Calculated properties

formula; space group; system; functional; result
Ba6Ru3O14; P3; (0001) surface, ending in half a plane of O over 3 Ba; r2SCAN; work function φ 2.2 eV
ordered Cd0.2Zn0.8Se; I-4m2; -; r2SCAN; "NN Zn–Se separation 2.46 Å; NN Cd–Se separation 2.63 Å"